DFT results

HSE06 on r²SCAN geometries run on amorphous In-Zn oxide (In:Zn = 1:3), Zn atom (bonded to 3 O and 1 H; to 4 O without the defect; 1.66 Å from the defect) at an O vacancy with one H 3.4 Å away (charge -1; as H on metal; the missing O was bonded to 4 Zn; the metals nearest to the vacant site are In at 1.8 Å, Zn at 1.9 Å, Zn at 1.9 Å, Zn at 2.7 Å and Zn at 3.1 Å) (remark: such values missed their lab check; a learned potential made the glass; it may ionize in a larger cell; metals trap two of the electrons, and in HSE06 such forms are almost never as stable as charge +1) finished: ⁶⁷Zn NMR quadrupolar coupling parameter C_Q = 16.1 MHz
HSE06 on r²SCAN geometries run on a-In-Zn-O (cation ratio In:Zn = 1:2), Zn atom (bonded to 4 O; 3.02 Å from the defect) at an O vacancy (charge +2; the missing O was bonded to 1 In and 3 Zn; nearest metals Zn at 2.5 Å, In at 2.8 Å, Zn at 2.9 Å, Zn at 3.0 Å and Zn at 3.1 Å) (remark: such values missed their lab check; a learned potential made the glass) finished: ⁶⁷Zn NMR quadrupolar coupling parameter C_Q = -24.9 MHz
HSE06 on r²SCAN geometries run on amorphous In-Ga-Zn oxide (In:Ga:Zn = 1:2:1), Zn atom (bonded to 3 O and 1 H; to 4 O without the defect; 1.96 Å from the defect) at an O vacancy holding one H (charge -1; as H on metal; the missing O was bonded to 1 In, 1 Ga and 1 Zn; nearest metals Ga at 1.8 Å, Zn at 2.1 Å, In at 2.6 Å, Zn at 3.0 Å and Ga at 3.2 Å) (remark: such values missed their lab check; a learned potential made the glass; it may ionize in a larger cell; metals trap two of the electrons, and in HSE06 such forms are almost never as stable as charge +1) finished: ⁶⁷Zn NMR quadrupolar coupling parameter C_Q = 33.8 MHz
HSE06 on r²SCAN geometries run on a-Ga-Zn-O (cation ratio Ga:Zn = 1:1), Zn atom (bonded to 4 O; 3.79 Å from the defect) at interstitial H (charge +1; as a hydroxyl; nearest metals Ga at 2.4 Å, Zn at 2.4 Å, Ga at 2.7 Å, Ga at 2.7 Å and Zn at 2.9 Å) (remark: such values missed their lab check; a learned potential made the glass; includes a lasting rearrangement of the glass) finished: ⁶⁷Zn NMR quadrupolar coupling parameter C_Q = 22.1 MHz
DFT-r2SCAN run on amorphous multicomponent oxide with In, Ga and Zn cations in a mole ratio of 1:1:4, Zn atom (bonded to 4 O; 4.00 Å from the defect) at an O vacancy (charge 0; the missing O was bonded to 1 Ga and 2 Zn; nearest metals Ga at 1.5 Å, Zn at 1.7 Å, Zn at 2.2 Å, Zn at 3.1 Å and Zn at 3.2 Å) (remark: such values missed their lab check; a learned potential made the glass; the sign means little, as η is near 1) finished: ⁶⁷Zn NMR quadrupolar coupling parameter C_Q = 14.8 MHz, η (EFG) = 0.94
HSE06 on r²SCAN geometries run on amorphous In-Ga-Zn oxide (In:Ga:Zn = 1:1:2), Zn atom (bonded to 4 O; 3.25 Å from the defect) at interstitial H (charge -1; as a hydroxyl; nearest metals Ga at 2.3 Å, Ga at 2.4 Å, In at 2.8 Å, In at 2.8 Å and Zn at 2.9 Å) (remark: such values missed their lab check; a learned potential made the glass; it may ionize in a larger cell; metals trap two of the electrons, and in HSE06 such forms are almost never as stable as charge +1; includes a lasting rearrangement of the glass) finished: ⁶⁷Zn NMR quadrupolar coupling parameter C_Q = 12.0 MHz
LAK on r²SCAN geometries run on amorphous multicomponent oxide with In, Ga and Zn cations in a mole ratio of 2:1:3, Zn atom (bonded to 4 O; 3.64 Å from the defect) at an O vacancy (charge 0; the missing O was bonded to 2 In and 1 Zn; nearest metals In at 1.7 Å, In at 2.2 Å, Zn at 2.4 Å, In at 3.0 Å and In at 3.1 Å) (remark: such values missed their lab check; a learned potential made the glass) finished: ⁶⁷Zn NMR quadrupolar coupling parameter C_Q = 12.8 MHz
HSE06 on r²SCAN geometries run on a-In-Zn-O (cation ratio In:Zn = 1:5), Zn atom (bonded to 4 O; 3.70 Å from the defect) at an O vacancy holding one H (charge -1; as H on metal; the missing O was bonded to 2 In and 2 Zn; nearest metals Zn at 1.8 Å, Zn at 2.0 Å, In at 2.3 Å, In at 2.7 Å and Zn at 3.4 Å) (remark: such values missed their lab check; a learned potential made the glass; it may ionize in a larger cell; metals trap two of the electrons, and in HSE06 such forms are almost never as stable as charge +1; the sign means little, as η is near 1) finished: ⁶⁷Zn NMR quadrupolar coupling parameter C_Q = -21.0 MHz
r²SCAN with semicore states run on a-In-Zn-O (cation ratio In:Zn = 2:1), Zn atom (bonded to 4 O at 1.91 to 2.14 Å), defect-free, melt-quenched sample 8 (remark: such values missed their lab check; a learned potential made the glass) finished: ⁶⁷Zn NMR quadrupolar coupling parameter C_Q = 23.8 MHz
HSE06 on r²SCAN geometries run on a-Ga-Zn-O (cation ratio Ga:Zn = 2:1), Zn atom (bonded to 5 O; 3.57 Å from the defect) at interstitial H (charge -1; as H on metal; nearest metals Ga at 1.5 Å, Ga at 2.5 Å, Ga at 2.8 Å, Ga at 3.0 Å and Ga at 3.1 Å) (remark: such values missed their lab check; a learned potential made the glass; usually not the lowest form at this charge) finished: ⁶⁷Zn NMR quadrupolar coupling parameter C_Q = -15.8 MHz
r²SCAN with semicore states run on amorphous multicomponent oxide with In, Ga and Zn cations in a mole ratio of 1:3:6, Zn atom (bonded to 4 O at 1.97 to 2.09 Å), defect-free, melt-quenched sample 7 (remark: such values missed their lab check; a learned potential made the glass) finished: ⁶⁷Zn NMR quadrupolar coupling parameter C_Q = 25.5 MHz
r²SCAN with semicore states run on amorphous multicomponent oxide with In, Ga and Zn cations in a mole ratio of 5:1:6, Zn atom (bonded to 4 O at 1.90 to 2.06 Å), defect-free, melt-quenched sample 5 (remark: such values missed their lab check; a learned potential made the glass) finished: ⁶⁷Zn NMR quadrupolar coupling parameter C_Q = 19.6 MHz
DFT-r2SCAN run on a-Ga-Zn-O (cation ratio Ga:Zn = 1:5), Zn atom (bonded to 4 O; 2.43 Å from the defect) at an O vacancy holding two H (charge +2; as one H on metal and a hydroxyl; the missing O was bonded to 1 Ga and 3 Zn; nearest metals Ga at 1.7 Å, Zn at 2.1 Å, Zn at 2.1 Å, Zn at 2.3 Å and Zn at 3.4 Å) (remark: such values missed their lab check; a learned potential made the glass) finished: ⁶⁷Zn NMR quadrupolar coupling parameter C_Q = 18.0 MHz, η (EFG) = 0.84
LAK on r²SCAN geometries run on amorphous multicomponent oxide with In, Ga and Zn cations in a mole ratio of 5:1:3, Zn atom (bonded to 5 O; 2.85 Å from the defect) at interstitial H (charge -1; as a hydroxyl; nearest metals Zn at 2.5 Å, Zn at 2.8 Å, In at 2.8 Å, In at 2.8 Å and Zn at 2.8 Å) (remark: such values missed their lab check; a learned potential made the glass; it may ionize in a larger cell; metals trap two of the electrons, and in HSE06 such forms are almost never as stable as charge +1; includes a lasting rearrangement of the glass) finished: ⁶⁷Zn NMR quadrupolar coupling parameter C_Q = 18.0 MHz
r²SCAN with semicore states run on a-In-Zn-O (cation ratio In:Zn = 1:1), Zn atom (bonded to 4 O at 1.93 to 2.04 Å), defect-free, melt-quenched sample 7 (remark: such values missed their lab check; a learned potential made the glass) finished: ⁶⁷Zn NMR quadrupolar coupling parameter C_Q = 11.3 MHz
LAK on r²SCAN geometries run on amorphous multicomponent oxide with In, Ga and Zn cations in a mole ratio of 1:3:2, Zn atom (with a share of the trapped electrons; neighbours O at 1.99, 2.03 and 2.18 Å; nearest metal In at 2.72 Å; 1.41 Å from the defect) at an O vacancy (charge 0; the missing O was bonded to 2 In and 2 Zn; nearest metals Zn at 1.4 Å, In at 1.8 Å, Zn at 2.3 Å, In at 3.1 Å and Zn at 3.2 Å) (remark: such values missed their lab check; a learned potential made the glass; the sign means little, as η is near 1) finished: ⁶⁷Zn NMR quadrupolar coupling parameter C_Q = -15.5 MHz, η (EFG) = 0.95
DFT-r2SCAN run on amorphous Ga-Zn oxide (Ga:Zn = 5:1), Zn atom (bonded to 4 O; to 5 O without the defect; 3.85 Å from the defect) at an O vacancy holding two H (charge +2; as one H on metal and a hydroxyl; the missing O was bonded to 3 Ga; nearest metals Ga at 1.6 Å, Ga at 2.6 Å, Ga at 3.0 Å, Ga at 3.3 Å and Ga at 3.3 Å) (remark: such values missed their lab check; a learned potential made the glass) finished: ⁶⁷Zn NMR quadrupolar coupling parameter C_Q = -11.5 MHz, η (EFG) = 0.79
HSE06 on r²SCAN geometries run on amorphous multicomponent oxide with In, Ga and Zn cations in a mole ratio of 3:1:2, Zn atom (bonded to 5 O; 3.79 Å from the defect) at an O vacancy holding one H (charge +1; as H on metal; the missing O was bonded to 3 In and 1 Ga; nearest metals Ga at 1.9 Å, In at 2.2 Å, In at 2.3 Å, In at 2.7 Å and Zn at 3.0 Å) (remark: such values missed their lab check; a learned potential made the glass; the sign means little, as η is near 1) finished: ⁶⁷Zn NMR quadrupolar coupling parameter C_Q = -15.2 MHz
HSE06 on r²SCAN geometries run on amorphous In-Ga-Zn oxide (In:Ga:Zn = 3:2:1), Zn atom (bonded to 4 O; 2.69 Å from the defect) at an O vacancy (charge +2; the missing O was bonded to 1 In, 1 Ga and 1 Zn; nearest metals In at 2.2 Å, Ga at 2.5 Å, Zn at 2.7 Å, Zn at 2.7 Å and In at 3.5 Å) (remark: such values missed their lab check; a learned potential made the glass) finished: ⁶⁷Zn NMR quadrupolar coupling parameter C_Q = -18.7 MHz
LAK on r²SCAN geometries run on amorphous multicomponent oxide with In, Ga and Zn cations in a mole ratio of 2:1:2, Zn atom (bonded to 4 O; 3.02 Å from the defect) at interstitial H (charge -1; as a hydroxyl; nearest metals Zn at 2.4 Å, In at 2.5 Å, Zn at 2.6 Å, Zn at 3.0 Å and In at 3.0 Å) (remark: such values missed their lab check; a learned potential made the glass; it may ionize in a larger cell; metals trap two of the electrons, and in HSE06 such forms are almost never as stable as charge +1; includes a lasting rearrangement of the glass; the sign means little, as η is near 1) finished: ⁶⁷Zn NMR quadrupolar coupling parameter C_Q = 17.6 MHz
DFT-r2SCAN run on a-Ga-Zn-O (cation ratio Ga:Zn = 1:2), Zn atom (bonded to 3 O and 1 H; to 4 O without the defect; 1.76 Å from the defect) at an O vacancy with one H 3.9 Å away (charge -1; as H on metal; the missing O was bonded to 1 Ga and 3 Zn; the metals nearest to the vacant site are Zn at 1.5 Å, Zn at 1.6 Å, Zn at 1.8 Å, Zn at 2.0 Å and Zn at 3.3 Å) (remark: such values missed their lab check; a learned potential made the glass; metals trap two of the electrons, and in HSE06 such forms are almost never as stable as charge +1) finished: ⁶⁷Zn NMR quadrupolar coupling parameter C_Q = -23.8 MHz, η (EFG) = 0.74
r²SCAN with semicore states run on amorphous multicomponent oxide with In, Ga and Zn cations in a mole ratio of 1:4:1, Zn atom (bonded to 4 O at 1.94 to 2.01 Å), defect-free, melt-quenched sample 8 (remark: such values missed their lab check; a learned potential made the glass) finished: ⁶⁷Zn NMR quadrupolar coupling parameter C_Q = 15.2 MHz